Simulation summary

We ran DFT-r2SCAN on monoclinic LaYZn2As2O2 (space group #11) (2 + 2 superlattice) and found that its average nearest-neighbor distance around La (CN = 4) is 2.388 angstrom and its average nearest-neighbor distance around Y (CN = 4) is 2.241 angstrom.